Calculated properties

Compound  Space group  Case  Theory  Remark  Result
SrSiO3  P-1  Li on Sr's site, site 2i at 0.41 0.77 0.35  r2SCAN with HSE06 band edges  further charges may be stable  spectral width of the emission at T = 300 K (e⁻ capture, initial q = 0) 0.76 eV
ZnTiF6  R-3  interstitial F  r2SCAN with HSE06 band edges  -  transition level ε(1+/0) measured from the VBM 1.43 eV; donor ionization energy (1+/0) 5.12 eV; acceptor ionization energy (0/1-) 2.37 eV; transition level ε(0/1-) measured down from the CBM 4.18 eV
SiC  -  Ga migration by the interstitial mechanism, 3C, charge +3  RPA+ on HSE06's orbitals  this method missed its lab check  3D migration barrier 2.65 eV
fergusonite lutetium orthoniobate  C2/c  Ti_Nb  HSE06  further charges may be stable  transition level ε(1+/1-) measured from the VBM 0.96 eV; transition level ε(1+/1-) measured down from the CBM 4.27 eV
Ca2TaN3  Cmc21  (010) surface, ending in N over Ca2Ta, from the bulk band edges  r2SCAN  -  IP 3.81 eV
DyCuAs₂  P4/nmm  -  r2SCAN  -  shortest Cu–As bond length 2.49 Å; smallest arsenic–arsenic separation d_min 2.74 Å; shortest Dy–As bond length 2.93 Å
Ba₄Bi₂O  I4mm  F_O  HSE06  -  transition level ε(1+/0) measured from the VBM 1.07 eV; donor ionization energy (1+/0) 0.00 eV
TlAgTe  Pnma  Ag_Tl  r2SCAN+rVV10 with HSE06 band edges  -  E_ZPL (hole capture, initial charge -2) 0.65 eV; lattice relaxation energy for hole capture by the -2 charge state 0.12 eV; emission peak energy for radiative hole capture in charge state -2 0.53 eV; emission FWHM at 300 K for hole capture in charge state -2 0.19 eV
Ba₃P₂Se₈  P2₁/c  -  r2SCAN+rVV10 with HSE06 band edges  -  p-type pinning energy E_pin(p) − E_VBM -0.12 eV; n-type pinning energy below the conduction band minimum 0.40 eV
La₃Pt₄Ga₂  C2/m  (010) slab, outermost layer La₃Pt₄Ga₂, subsurface La₃Pt₄Ga₂  r2SCAN  -  mean in-plane tensile surface stress 1.3 N/m
Ni2Pt  C2/m  (100) surface, ending in half a plane of Ni over NiPt  r2SCAN  -  electron work function 4.65 eV
hexagonal close-packed nickel  -  (10-10) slab, outermost layer Ni, subsurface Ni  r2SCAN  -  outward displacement of the outermost Ni atoms relative to the slab centre -0.09 Å
γ-Sr₂GeSe₄  -  Ni_Ge  r2SCAN+rVV10 with HSE06 band edges  -  transition level ε(1-/2-) measured from the VBM 1.87 eV; transition level ε(1-/2-) measured down from the CBM 0.83 eV
BaLa₂ZnS₅  I4/mcm  Zr_La  r2SCAN with HSE06 band edges  further charges may be stable  transition level ε(1+/0) measured from the VBM 1.65 eV; donor ionization energy (1+/0) 0.68 eV
Li₄Ca₂MgSi₂N₆  C2/m  V_Si, growth conditions giving the lowest defect formation energy  r2SCAN with HSE06 band edges  -  formation energy in the -4 charge state with the Fermi level at the valence band maximum 13.52 eV
CuAlGeS₄  I-4  Ga_Ge, growth conditions giving the lowest defect formation energy  r2SCAN with HSE06 band edges  further charges may be stable  formation energy in the 0 charge state with the Fermi level at the valence band maximum 0.87 eV; formation energy in the -1 charge state with the Fermi level at the valence band maximum 1.53 eV
dipotassium dodecafluorododecaborate  C2/c  (010) slab, outermost layer 2 F, subsurface half a layer of K and 2 F, from the bulk band edges  HSE06  -  conduction band minimum below the vacuum level 2.94 eV
strontium metagermanate  P2₁/c  (012) slab, outermost layer O, subsurface 3 O  r2SCAN  -  outward displacement of the outermost O atoms relative to the slab centre 0.06 Å
Sr2OsH6  Fm-3m  (110) surface, ending in 2 H over Sr2OsH2, from the bulk band edges  HSE06  -  IP 4.96 eV
anhydrite (calcium sulphate)  Cmcm  C_O, Wyckoff position 8f (0, 0.2, 0.58)  DD-RSH-CAM  -  transition level ε(2+/1+) measured from the VBM 3.61 eV; transition level ε(2+/1+) measured down from the CBM 7.22 eV; transition level ε(1+/0) measured from the VBM 4.86 eV; donor ionization energy (1+/0) 5.97 eV; acceptor ionization energy (0/1-) 6.58 eV; transition level ε(0/1-) measured down from the CBM 4.25 eV
HfO2  Pca21  O vacancy, site 4a at 0.13 0.43 0.36, in the growth that favours it most  r2SCAN with HSE06 band edges  further charges may be stable  formation energy in the +2 charge state with the Fermi level at the valence band maximum -6.46 eV; formation energy in the +1 charge state with the Fermi level at the valence band maximum -2.88 eV; formation energy in the 0 charge state with the Fermi level at the valence band maximum 1.23 eV
Zn(NH₃)CO₃  Pna2₁  N_O, 4a position with (x, y, z) = (0.01, 0.11, 0.72)  r2SCAN+rVV10 with HSE06 band edges  -  E_ZPL (hole capture, initial charge -1) 2.91 eV; lattice relaxation energy for hole capture by the -1 charge state 1.32 eV; avg. phonon energy (h⁺ capture at q = -1) 66 meV; classical activation energy for non-radiative capture of a hole by the defect with charge -1 0.48 eV; emission peak energy for radiative hole capture in charge state -1 1.59 eV; emission FWHM at 300 K for hole capture in charge state -1 0.75 eV
AIS  R-3m  Sr_Ag  r2SCAN with HSE06 band edges  -  transition level ε(1+/0) measured from the VBM 0.90 eV; donor ionization energy (1+/0) 0.01 eV
Sc2InSe  P63/mmc  (10-11) surface, ending in Sc over Se and, on the other side, ending in In over Sc and Se  r2SCAN  -  average surface formation energy 0.91 J/m2; mean tensile surface stress averaged over in-plane directions 0.1 N/m